Within r2SCAN-D4//ωB97X-D3(BJ), gaseous PH2(SMe) (name: (methanethiolato)phosphine) (remark: not checked against measurements) is found to have a first vertical ionization energy of 9.08 eV and an IP_ad of 8.36 eV. gaseous AlCl(NHMe) (name: chloro(methylamido)aluminium) was studied in B2GP-PLYP-D3(BJ)//ωB97X-D3(BJ) (remark: not checked against measurements), where its first vertical ionization energy equals 8.15 eV, its IP_ad equals 7.15 eV, its vertical EA equals 1.15 eV, its EA_adiab equals 1.62 eV and its first VDE of the corresponding monoanion equals 2.09 eV.